First-principles data

1. Ag2HgI4 (space group No. 111), substitutional Au on the Hg site, 1/4 substitution: PBEsol substitution energy 1.25 eV
2. Zr3IrN (space group No. 63), substitutional Hf on the Zr site (15-fold site), 1/18 substitution: HSE06 substitution energy -0.04 eV
3. Cu2HgGeSe2Te2 (space group No. 5), substitutional Cl on the Te site, 1/8 substitution: r2SCAN+SOC (remark: doubtful: it includes the strain energy of another functional's geometry) substitution energy -0.14 eV
4. AgTe3I (space group No. 53), substitutional S on the Te site (3-fold site), 1/24 substitution: HSE06 (remark: doubtful: it includes the strain energy of another functional's geometry) substitution energy 0.21 eV
5. chalcopyrite CuInTe2, substitutional Cd on the Cu site, 1/8 substitution: PBEsol+D3 (remark: doubtful: it includes the strain energy of another functional's geometry) substitution energy 0.34 eV
6. SrSnO3 (space group No. 74), substitutional Rb on the Sr site, 1/6 substitution: LDA substitution energy 5.05 eV
7. Ni2Ge (space group No. 194), substitutional Cd on the Ge site, 1/12 substitution: PET-OMat-S (machine-learned potential) substitution energy 1.31 eV
8. Ti6PdSn (space group No. 200), substitutional W on the Ti site, 1/24 substitution: PET-OMAD-S (machine-learned potential) substitution energy 0.56 eV
9. InGaAlN3 (space group No. 186), substitutional Ti on the In site, 1/8 substitution: r2SCAN+rVV10 (remark: doubtful) substitution energy -2.70 eV
10. Ti3Ir2In3 (space group No. 189), substitutional Mo on the Ti site, 1/9 substitution: r2SCAN+SOC (remark: doubtful: it includes the strain energy of another functional's geometry) substitution energy 1.82 eV
11. Sc3CuZn3Si2 (space group No. 157), substitutional In on the Si site, 1/6 substitution: r2SCAN+rVV10+SOC (remark: doubtful: it includes the strain energy of another functional's geometry) substitution energy 1.25 eV
12. L12 CoPt3, substitutional Pd on the Co site, 1/8 substitution: r²SCAN substitution energy 0.34 eV